| formula | symmetry | system | theory | remark | result |
|---|---|---|---|---|---|
| Mg3Y3PtCu2 | P-62m | - | r2SCAN | - | E_f -0.47 eV per atom |
| ScCu2Si2 | I4/mmm | at 16 GPa | PBEsol | - | atomic volume 13.0 Å³ per atom |
| Ru2Ir9Co | P4/mmm | - | PBEsol+SOC | doubtful | maximum local spin moment 0.556 Bohr magnetons |
| CoInAl2 | Cmcm | - | r2SCAN+rVV10 | - | E_f -0.16 eV per atom |
| Ca3Ni8In | R3m | - | SG4 | - | atomic volume 14.4 Å³ per atom |
| Sr2Rh2GeSi | P4mm | -3% biaxial strain in the (001) plane | vdW-DF3-opt1 | - | DOS near EF (about ±0.2 eV) 0.521 states/eV per atom; mean biaxial stress (tension positive) -4.043 GPa |
| hexagonal Al4SiC4 | - | -1% uniaxial strain along [0001] | HSE06 | - | avg. transverse strain εT 0.110 % |
| Zr3S3Se2Te | P3m1 | +1.6% biaxial strain in the (0001) plane, other dimensions held | r2SCAN+D3(BJ) | - | average nearest-neighbor distance ⟨dNN⟩ 2.654 Å; minimum first-shell distance around Se 2.666 Å; longest Se–neighbour distance in the first coordination sphere 2.713 Å |